Task: estimate the DD-r2SCANH with spin-orbit coupling result for orthorhombic BiGaO3 (Pnma).
Answer: smallest vertical gap relative to the band gap Eg, both from DD-r2SCANH 0.29 eV

Q: What does r2SCAN+rVV10 give for hexagonal Sc2MnAlBi (P63/mmc)?
A: The magnetic moment is 0.0 μB/atom.

Task: estimate the linear response in PBEsol result for L12 Ni3Ge (Pm-3m).
Answer: electron-phonon coupling parameter λel-ph 0.11

Q: What does r2SCAN+DMFT at 600 K give for monoclinic ZrV2O5 (C2/c) (double counting: following, bands: r2scan, kelvin: 600)?
A: The magnetic-ion contribution to the states at the poorer edge of the DMFT gap (0 if there is no gap or a wide band sets it) is 86 %.